Computed values

scalar-relativistic r²SCAN run on isolated neutral Ca–Xe atom pair, lowest state found, a positive value means Xe is the positive end of the dipole finished: dipole moment (1.2 Å apart) = 1.15 D, dipole moment (1.3 Å apart) = -0.18 D, dipole moment (1.4 Å apart) = -0.96 D, dipole moment (1.5 Å apart) = -2.04 D, dipole moment (1.6 Å apart) = -1.50 D, dipole moment (1.8 Å apart) = -0.11 D
scalar-relativistic r²SCAN run on isolated neutral Br–Ag atom pair, lowest-lying state found, classical elastic scattering, repulsive part of the interaction, vs. relative kinetic energy (remark: not checked against measurements) finished: momentum-transfer cross section (at 100 eV) = 4.56 Å², momentum-transfer cross section (at 300 eV) = 2.98 Å², momentum-transfer cross section (at 1000 eV) = 1.68 Å², momentum-transfer cross section (at 3000 eV) = 0.875 Å²
r²SCAN + spin-orbit coupling run on LuSi (Cmcm), r²SCAN geometry, c < a < b setting finished: ballistic conductance per area (across the (001) plane) = 0.765 ×10¹⁵ S/m², ballistic conductance per area (across the (100) plane) = 0.230 ×10¹⁵ S/m², ballistic conductance per area (across the (010) plane) = 0.303 ×10¹⁵ S/m², ballistic conductance per area (across the (110) plane) = 0.246 ×10¹⁵ S/m², ballistic conductance per area (across the (101) plane) = 0.591 ×10¹⁵ S/m², ballistic conductance per area (across the (011) plane) = 0.723 ×10¹⁵ S/m²
r2SCAN run on underdense amorphous InGaZnO₄ of density 5.53 g/cm³, O atom (bonded to 2 Ga and 1 Zn; 3.33 Å from the defect) at an O vacancy holding one H (charge -1; as H on metal; the missing O was bonded to 1 Ga and 3 Zn; nearest metals Zn at 2.0 Å, Ga at 2.2 Å, Zn at 2.5 Å, Zn at 2.5 Å and Zn at 2.7 Å) (remark: not checked against measurements; a learned potential made the glass; it may ionize in a larger cell; metals trap two of the electrons, and in HSE06 such forms are almost never as stable as charge +1; without the cell's charged background, about 0.2 eV higher per unit of positive charge; with the core hole its sign may differ) finished: initial-state O 1s binding-energy shift (relative to its element's mean in the defect-free film) = 0.23 eV, initial-state O 1s binding-energy shift (relative to the same atom without the defect) = -0.08 eV